Simulation summary

Within r2SCAN on r2SCAN+rVV10 geometries, As-doped 2H-MoS2 (P63/mmc) with 1.56% of S sites substituted (5.8×10²⁰ cm⁻³) (layered crystal in bulk form, neutral dopant superlattice, r2SCAN+rVV10 cell parameters of the undoped host, SOC excluded) (remark: not checked against measurements) is found to have a hole–dopant scattering potential (rms matrix element × cell volume) for states 0.57 Å⁻¹ apart and 0.48 eV from the band edge of 60 eV Å³.
A substrate-free layer, 0.43 nm thick, parallel to the (111) plane of AlOs (space group Pm-3m) (atomic layers: 5, termination: Al on both faces) was studied in PBEsol on rescaled r2SCAN geometries (remark: functionals differ widely on its moments), where its Fermi-level DOS per atom equals 0.846 states/(eV atom).
the reaction Rh(CH2CHCH2)3* + O* → Rh(CH2CHCH2)2* + CH2CHCH2O* on Rh(111) precovered with 10.2 O per nm² (A = 1.57 nm²) was studied in optB88-vdW//rev-vdW-DF2 (remark: the same calculation in rev-vdW-DF2 missed its lab check on clean surfaces' barriers; an adsorbed state may be short-lived; only an estimate, as no saddle converged), where its Ea relative to separately adsorbed reactants equals 1.08 eV.
the third transition state in the aqueous cleavage of the Si-N bond of Si(NHSiH3)F2-NHSiH3 (a cluster model of silicon nitride) by OH⁻ with N(CH3)4⁺ (3 further explicit waters, etchant at 1 mol/L, its parts already together, associative path; at this point: Si-N breaks and H transfer) was studied in ωB97M-V/SMD//B3LYP-D4, where its bond order (Wiberg) of the Si–N linkage to the departing fragment equals 0.38, its central Si atomic charge (IAO) equals 1.87 e and its q_IAO(leaving N) equals -0.95 e.
Within RPBE//r2SCAN+rVV10, the reaction 1/2 S2(g) → S(surface) on silicon (100) surface, initially bare with p(2×2) buckled dimers, with 13.5 × 10¹⁴ S atoms/cm² adsorbed (cell area 1.18 nm²) (remark: r2SCAN+rVV10 missed its lab check on metals; a rebuilt layer, which a real surface needn't reach) is found to have a cumulative average reaction energy up to this coverage, starting from zero of -1.78 eV and a mean energy change of the reaction on going from 10.2 nm⁻² to this coverage of -1.89 eV.
the hydrogen interstitial (H_i) in the vicinity of the SiO2–4H-SiC(11-20) interface (1.8 Å inward from interface 1 in amorphous SiO2, bonded to 1 O at q = +1 and to 1 O at q = -1, Fermi level at 4H-SiC VBM, chemical potentials from H2 molecules) was studied in r2SCAN (remark: one site in one model; the H stays a proton, with its electrons on the stack's own atoms; not checked against measurements), where its E_f (q = 0) equals -0.65 eV and its E_f (q = -1) equals 0.45 eV.
Within r2SCAN, an O atom (bonded to 1 In and 3 Zn; 3.11 Å from the defect) at interstitial H (charge -1; as a hydroxyl; nearest metals Zn at 2.2 Å, Zn at 2.4 Å, In at 2.5 Å, Zn at 2.7 Å and In at 2.7 Å) in amorphous multicomponent oxide with In, Ga and Zn cations in a mole ratio of 5:1:6 (remark: not checked against measurements; a learned potential made the glass; it may ionize in a larger cell; metals trap two of the electrons, and in HSE06 such forms are almost never as stable as charge +1; without the cell's charged background, about 0.2 eV higher per unit of positive charge; with the core hole its sign may differ) is found to have an initial-state chemical shift of the O 1s binding energy from its mean in the defect-free film of -0.17 eV and an initial-state O 1s core-level binding energy shift relative to the same atom in the defect-free structure of 0.09 eV.
Within ωB97X-D3(BJ), the transition state of the gas-phase ligand exchange Ru(EtCp)(dmpd) + AlCl3 → Ru(dmpd)Cl + Al(EtCp)Cl2 (singlet path, step 1 of 2; dmpd: 2,4-dimethylpentadienyl) is found to have an absolute value of the imaginary frequency of 78 cm⁻¹ and a total Hirshfeld charge of the reactant 1 fragment of 0.36 e.
Within r2SCAN, substitutional Y on the Al site in luzonite AlGa3As4 (alloy with an ordered atomic arrangement) is found to have a net atomic charge of Y from Bader analysis, defect charge state 0 of 1.80 e.
A Ga atom (bonded to 5 O; 3.65 Å from the defect) at an O vacancy (charge +2; the missing O was bonded to 2 Ga; nearest metals Ga at 1.9 Å, Ga at 2.7 Å, Ga at 2.8 Å, In at 2.8 Å and Ga at 3.1 Å) in In-Ga-O in the amorphous phase (In:Ga at. ratio 1:2) was studied in r2SCAN (remark: such values missed their lab check; a learned potential made the glass), where its ⁷¹Ga quadrupole coupling C_Q (eQV_zz/h) equals 20.7 MHz and its electric field gradient asymmetry parameter equals 0.49.
SiH2I2* dissociation into SiHI2* and H* on Si-terminated TaSi2(10-12) with 17.7 preadsorbed Ta atoms per nm² (A = 1.53 nm²) was studied in r2SCAN+rVV10//rev-vdW-DF2 (remark: the same calculation in rev-vdW-DF2 missed its lab check on clean surfaces' barriers; the layer has a lower arrangement that the search missed; the surface itself rearranges; only an estimate, as no saddle converged; a reactant or product has no intact minimum), where its transition-state energy relative to the gas-phase reactant equals -1.07 eV.
Substitutional Zr on the In site in AlInP2 (space group P-4m2) (chemical potentials referenced to the elemental phases) was studied in rev-vdW-DF2 with HSE06 band edges (remark: not checked against measurements), where its defect formation enthalpy with the Fermi energy at midgap equals -0.14 eV and its preferred defect charge q with the electron chemical potential at mid-gap equals 1 e.
Within r2SCAN, the recoil ejection of Mo from the surface of initially bare Mo(100), then modified (added S: 1.3 per nm²) (kick along the outward normal to the Mo atom, which has 9 Mo-Mo and 1 Mo-S bonds to the surface and lies 1.42 Å below the highest atom, 0.79 nm² cell at 0 K) (remark: this method missed its lab check on differences between elements' cohesive energies; r2SCAN probably overstates the slab's magnetism) is found to have a neutral Mo removal energy at frozen geometry of 6.60 eV.
an extra Ti atom in organosilicate low-k glass (SiCOH) with one methyl group bonded to each Si (average of the lowest-energy sites of the cells) was studied in DD-PBE0 on r2SCAN geometries (remark: not checked against measurements; the glass is a bond-switching model), where its (2+/+) thermodynamic transition level above the valence band edge equals 5.04 eV.
Substitutional Zn on the C site in zincblende SiC (q = +1, spin state 2S = 3) was studied in r2SCAN + T-matrix (remark: not checked against measurements; the defect's scattering is probably a little low; a charged defect's resonance can depend on the cell's size; leaves out scattering by the defect's spin or reorientation), where its f_res,min from the phonon scattering phase shifts, sharp or broad resonance equals 4.2 THz.
An O atom (bonded to 1 In, 1 Ga and 1 Zn; 3.50 Å from the defect) at an O vacancy with one H 3.5 Å away (charge -1; as H on metal; the missing O was bonded to 1 In and 2 Ga; the metals nearest to the vacant site are In at 1.5 Å, Ga at 1.7 Å, In at 2.6 Å, Ga at 2.9 Å and Ga at 3.2 Å) in amorphous multicomponent oxide with In, Ga and Zn cations in a mole ratio of 1:2:1 was studied in HSE06 on r2SCAN geometries (remark: such values missed their lab check; a learned potential made the glass; metals trap two of the electrons, and in HSE06 such forms are almost never as stable as charge +1), where its ¹⁷O quadrupole coupling C_Q (eQV_zz/h) equals 2.95 MHz.